* KScZr2N4 (R-3m): PBEsol formation enthalpy -1.59 eV atom⁻¹
* Li2Cu2SiTe3Se (Pmn21): r2SCAN formation enthalpy -0.50 eV atom⁻¹
* InAsO3 (R-3): r²SCAN+rVV10 formation enthalpy -1.54 eV atom⁻¹
* Os2TiSn (Fm-3m): r²SCAN+rVV10 formation enthalpy -0.33 eV atom⁻¹